Mg₄Cd₂Te₃S₃ (P1) by DSH+SOC => calculated smallest direct gap 2.929 eV
Ba₂Mg₃Al (R3̄m) by LDA => formation energy -0.1 eV per atom
InSbSeTe₂ (C2/m), uniaxial strain ε = +3% along [010] by HSE06+D3(BJ) => volume 29 Å³ per atom
MgYCu₂ (Fm3̄m) by HISS (remark: without LO-TO splitting) => highest zone-center phonon 230 cm⁻¹